Simulation summary

Task: estimate the DFT-r2SCAN result for the (100) surface of cubic Zr₃TiN₄ (space group No. 221) (top layer ZrTiN₂, then Zr₂N₂ and, on the other side, top layer Zr₂N₂, then ZrTiN₂).
Answer: average surface energy 1.53 J/m^2 and average isotropic surface stress (positive = tensile) 3.3 N/m

Task: estimate the r²SCAN with HSE06 band edges result for In on Ba's site in Ba2In2O5 (space group Ima2) (in the growth that favours it most).
Answer: E_f(q = +1, E_F = E_VBM) -0.42 eV, E_f(q = 0, E_F = E_VBM) 1.75 eV and E_f(q = -1, E_F = E_VBM) 4.38 eV

Task: estimate the DFT-r2SCAN result for a random alloy of Mg0.5Y0.5S (space group Fm-3m).
Answer: mean separation between nearest-neighbor magnesium and sulfur atoms 2.64 Å and mean separation between nearest-neighbor yttrium and sulfur atoms 2.76 Å

Task: estimate the r²SCAN+U+rVV10 result for monoclinic WMo₂O₈ (space group No. 12).
Answer: unsigned on-site spin magnetic moment (W, w/ SOC) 0.64 μB